Ag1 As2 Pt1 Sr2 [P6̄m2]
functional: BLYP
remark: doubtful: the average over energy may be far from the value at the Fermi level itself, and can even change the other way
density of states within about 0.4 eV of the Fermi level: 0.327 states/eV per atom